CH in P-3m1, +4.5% shear strain between [11-20] and [1-100] by PBE+D3(BJ) → static k value 3.5
InGa₂As₃ in Imm2, #44 by DFT (PBE) → enthalpy of formation -0.30 eV atom⁻¹
MgCd₂ZnO₄ in Cm, #8, -0.75% uniaxial strain along [100] by MACE-MPA-0 (machine-learned potential) → strain energy Es 0.208 meV per atom, uniaxial stress (+ tensile, − compressive) -0.611 GPa
Si2As2O in Cmc21, -2.25% biaxial strain in the (100) plane, other dimensions held by DFT (PBEsol) → average nearest-neighbor distance 1.942 angstrom, shortest O–neighbor distance in the first coordination shell 1.674 angstrom, longest O bond length in the first coordination shell 1.674 angstrom
Pt₂ZrGeN₄ in Cm, #8 by optB88-vdW → average volume per atom 13.9 A^3/atom
TiSSe in P3m1, #156 by r2SCAN meta-GGA → density of electronic states g(E) within roughly 0.2 eV on either side of the Fermi level 0.180 states/eV per atom, average vF 3.548 10⁵ m/s
PbSnTe2 in Pmma, -0.5% biaxial strain in the (001) plane by r2SCAN meta-GGA → lattice parameter a 7.851 angstrom, lattice constant b 4.459 angstrom, cell parameter along the c axis 7.790 angstrom, mass density 7.076 g/cm³, average nearest-neighbor distance 3.223 angstrom, shortest Sn–neighbor distance in the first coordination shell 3.200 angstrom
Au3Sn in P-6m2 by LAK (remark: doubtful: it includes the strain energy of another functional's geometry) → enthalpy of formation 0.28 eV atom⁻¹
HfTiSbP in P3̄m1, #164, P3m1 order with 10% unlike pairs by SevenNet-l3i5 (machine-learned potential) → E − E(P63mc ordering) 1.226 meV per atom
Ag₂In in P6₃/mmc, #194, at 2.5 GPa by DFT (PBE) → density of electronic states g(E) within roughly 0.2 eV on either side of the Fermi level 0.245 states/eV per atom
CoAgSi₂ in Pmn2₁, #31 by DFT (PBE) → enthalpy of formation 0.04 eV atom⁻¹
AuTlAsCl in P3m1, #156, at 1 GPa by optB88-vdW → calculated E_gap 0.00 eV